First-principles data

When Co5Ga intermetallic [C2/m] is calculated with DFT (r2SCAN), the magnetisation is 1.49 T and the spin polarisation at Fermi level is -59 %.

We ran r²SCAN+rVV10 on C14H18O3 [P1] and found that its elastic constant (C11) is 17.4 GPa, its elastic constant (C12) is 7.2 GPa, its elastic constant (C13) is 8.5 GPa, its elastic constant (C22) is 13.0 GPa, its elastic constant (C23) is 8.1 GPa and its elastic constant (C33) is 23.0 GPa.

When BaAg4Al4 intermetallic [P42/nmc] is calculated with DFT (r2SCAN), the electrons per atom (filled shells, Ba 5p) is 6.0, the band centre from the Fermi level (filled shells, Ba 5p) is -13.59 eV, the electrons per atom (filled shells, Ag 4d) is 9.8, the band centre from the Fermi level (filled shells, Ag 4d) is -5.53 eV, the electrons per atom (filled shells, Al 3p) is 2.6 and the band centre from the Fermi level (filled shells, Al 3p) is -2.98 eV.

When alpha-CrPO4-type SrCo2Fe(PO4)3 is calculated with r²SCAN+U, the elastic constant (C11) is 224 GPa, the elastic constant (C12) is 79.0 GPa, the elastic constant (C13) is 71.8 GPa, the elastic constant (C22) is 208 GPa, the elastic constant (C23) is 64.4 GPa and the elastic constant (C33) is 197 GPa.

When C12H15ClN4O3 [P-1] is calculated with r²SCAN+rVV10, the nearest neighbours (H–Cl) is 1.97 Å.

When LaPuO2Br2 [P4mm] is calculated with r²SCAN+rVV10, the field gradient Vzz (La) is 9.03 ×10²¹ V/m², the field gradient's asymmetry (La) is 0.25, the quadrupole coupling size (La) is 45.0 MHz, the highest NQR line (La) is 9.57 MHz, the field gradient Vzz (O) is -1.27 ×10²¹ V/m² and the field gradient's asymmetry (O) is 0.39.

When calcium niobium fluoride (CaNbF7) [P21/m] is calculated with DFT (r2SCAN), the gap slope with pressure is 0.2 meV/GPa, the calculated gap slope with log volume is -0.01 eV, the calculated least direct gap slope with log volume is -0.32 eV and the hydrostatic bulk modulus is 63.4 GPa.

We ran r²SCAN+rVV10 on H1 I1 Se1 Zr1 [R3m] and found that its elastic constant (C11) is 144 GPa, its elastic constant (C12) is 39.2 GPa, its elastic constant (C13) is 8.7 GPa, its elastic constant (C33) is 46.3 GPa, its elastic constant (C44) is 10.6 GPa and its elastic constant (C14) is 1.8 GPa.

When Sr2Ni4GeP3 [P-4m2] is calculated with DFT (r2SCAN), the states at the Fermi level per eV per atom of its element (Sr 4d) is 0.35, the states at the Fermi level per eV per atom of its element (Ni 3d) is 0.73, the states at the Fermi level per eV per atom of its element (Ge 4s) is 0.10, the states at the Fermi level per eV per atom of its element (Ge 4p) is 0.29 and the states at the Fermi level per eV per atom of its element (P 3p) is 0.43.

We ran r²SCAN+rVV10 on cesium lithium neptunium sulfide (CsLiNpS3) [Cmcm] and found that its formation energy is -1.77 eV per atom.

We ran DFT (r2SCAN) on ordered Hf1.5Zr0.5Zn [P4/mmm] and found that its colour CIELAB (L*) is 78, its colour CIELAB (a*) is 1, its colour CIELAB (b*) is 1 and its colour CIELAB (C*) is 1.

We ran hybrid DFT (HSE06) on plutonium chloride (PuCl6) [R-3] and found that its calculated band gap is 1.69 eV.

When palladium selenide (Pd3Se8) [R-3] is calculated with DFT (r2SCAN), the colour CIELAB (L*) is 70, the colour CIELAB (a*) is 0.00, the colour CIELAB (b*) is 4 and the colour CIELAB (C*) is 4.

We ran DFT (r2SCAN) on TmPdAl intermetallic [Pnma] and found that its elastic constant (C44) is 67.5 GPa, its elastic constant (C55) is 21.2 GPa and its elastic constant (C66) is 36.0 GPa.

We ran r²SCAN+rVV10 on La4BiAs3 [Pmmm] and found that its field gradient Vzz (Bi) is -5.82 ×10²¹ V/m², its field gradient's asymmetry (Bi) is 0.76, its quadrupole coupling size (Bi) is 59.4 MHz and its highest NQR line (Bi) is 9.42 MHz.

When ordered Hf0.5Zr1.5SnC [P3m1] is calculated with DFT (r2SCAN), the band centre from the Fermi level (filled shells, Sn 5p) is -3.10 eV, the electrons per atom (filled shells, C 2p) is 3.3 and the band centre from the Fermi level (filled shells, C 2p) is -3.60 eV.